DFT results

Calculations on an O atom (bonded to 1 In and 3 Zn; 2.66 Å from the defect) at an O vacancy holding two H (charge +2; as one H on metal and a hydroxyl; the missing O was bonded to 1 In and 2 Zn; nearest metals Zn at 1.9 Å, Zn at 2.0 Å, In at 2.2 Å, Zn at 2.7 Å and Zn at 3.1 Å) in non-crystalline In–Ga–Zn oxide with [In]:[Ga]:[Zn] = 5:1:6 with r²SCAN (remark: such values missed their lab check; a learned potential made the glass) yield a quadrupole coupling C_Q of ¹⁷O of -2.05 MHz and a field-gradient asymmetry η of 0.11. Calculations on an O atom (bonded to 1 In and 2 Ga; 3.57 Å from the defect) at interstitial H (charge +1; as a hydroxyl; nearest metals Ga at 2.5 Å, In at 2.6 Å, In at 2.8 Å, In at 2.8 Å and In at 3.1 Å) in non-crystalline In–Ga–Zn oxide with [In]:[Ga]:[Zn] = 2:3:1 with HSE06 on r2SCAN geometries (remark: such values missed their lab check; a learned potential made the glass) yield a quadrupole coupling C_Q of ¹⁷O of 6.19 MHz. With r²SCAN, we obtain for an O atom (bonded to 1 In, 2 Ga and 2 Zn; to 1 In, 2 Ga and 1 Zn without the defect; 3.44 Å from the defect) at an O vacancy with one H 3.3 Å away (charge -1; as H on metal; the missing O was bonded to 3 In and 1 Zn; the metals nearest to the vacant site are In at 1.7 Å, In at 2.1 Å, In at 2.5 Å, In at 2.7 Å and Zn at 3.7 Å) in amorphous In-Ga-Zn oxide (In:Ga:Zn = 3:1:2) (remark: such values missed their lab check; a learned potential made the glass; it may ionize in a larger cell; metals trap two of the electrons, and in HSE06 such forms are almost never as stable as charge +1) a quadrupole coupling C_Q of ¹⁷O of 3.22 MHz and a field-gradient asymmetry η of 0.41. With LAK on r2SCAN geometries, we obtain for an O atom (bonded to 3 Ga; 2.82 Å from the defect) at interstitial H (charge -1; as a hydroxyl; nearest metals Ga at 2.5 Å, Ga at 2.5 Å, Ga at 2.6 Å, Ga at 2.6 Å and Ga at 2.9 Å) in amorphous ternary oxide containing indium and gallium in a mole ratio of 1 to 5 (remark: such values missed their lab check; a learned potential made the glass; metals trap two of the electrons, and in HSE06 such forms are almost never as stable as charge +1; includes a lasting rearrangement of the glass) a quadrupole coupling C_Q of ¹⁷O of 5.27 MHz. Calculations on an O atom (bonded to 3 In and 1 Ga; to 2 In and 1 Ga without the defect; 3.49 Å from the defect) at an O vacancy (charge +2; the missing O was bonded to 3 In and 1 Ga; nearest metals Ga at 2.0 Å, In at 2.3 Å, In at 2.4 Å, In at 2.9 Å and In at 3.5 Å) in non-crystalline In–Ga–Zn oxide with [In]:[Ga]:[Zn] = 10:1:1 with LAK on r2SCAN geometries (remark: such values missed their lab check; a learned potential made the glass; includes a lasting rearrangement of the glass) yield a quadrupole coupling C_Q of ¹⁷O of 2.96 MHz. Calculations on an O atom (bonded to 1 In and 3 Zn at 1.91 to 2.12 Å) (the higher in coupling of 2 such) in amorphous ternary oxide containing indium and zinc in a mole ratio of 1 to 2 (defect-free, quenched sample 7) with r²SCAN (remark: such values missed their lab check; a learned potential made the glass) yield a quadrupole coupling C_Q of ¹⁷O of 2.97 MHz and a field-gradient asymmetry η of 0.19. With HSE06 on r2SCAN geometries, we obtain for an O atom (bonded to 3 Ga; 3.26 Å from the defect) at interstitial H (charge +1; as a hydroxyl; nearest metals Zn at 2.3 Å, Ga at 2.4 Å, Zn at 2.8 Å, Ga at 3.0 Å and Ga at 3.1 Å) in amorphous ternary oxide containing gallium and zinc in a mole ratio of 2 to 1 (remark: such values missed their lab check; a learned potential made the glass) a quadrupole coupling C_Q of ¹⁷O of 5.82 MHz. Calculations on an O atom (bonded to 1 In, 1 Ga and 2 Zn; 3.34 Å from the defect) at an O vacancy with one H 4.8 Å away (charge -1; as H on metal; the missing O was bonded to 1 In and 2 Zn; the metals nearest to the vacant site are In at 1.4 Å, Zn at 2.0 Å, Zn at 2.5 Å, Zn at 3.1 Å and Zn at 3.3 Å) in amorphous In-Ga-Zn oxide (In:Ga:Zn = 1:1:2) with r²SCAN (remark: such values missed their lab check; a learned potential made the glass; metals trap two of the electrons, and in HSE06 such forms are almost never as stable as charge +1) yield a quadrupole coupling C_Q of ¹⁷O of -3.65 MHz and a field-gradient asymmetry η of 0.35.